Computed values

AlGa₃N₃Sb in P3m1 | DFT-r2SCAN | formation energy from the elements: -0.38 eV per atom
Nb3CN2 in Ima2 | DFT-HSE06 (remark: doubtful: it includes the strain energy of another functional's geometry) | formation energy from the elements: -0.97 eV per atom
Y2Rh3Al in R-3m | DFT-HSE06 (remark: doubtful: it includes the strain energy of another functional's geometry) | formation energy from the elements: -1.10 eV per atom
MnPbSc in P6₃/mmc | DFT-HSE06 (remark: doubtful) | formation energy from the elements: -0.24 eV per atom
InGaScAsS3 in Cm | DFT-PBEsol | formation energy from the elements: -0.77 eV per atom
GeNaSb in P6₃mc | DFT-PBEsol | formation energy from the elements: -0.17 eV per atom
CaCuP in P6₃/mmc | MS0 | formation energy from the elements: -0.86 eV per atom
AuBaBiSr in F4̄3m | TM | formation energy from the elements: -0.80 eV per atom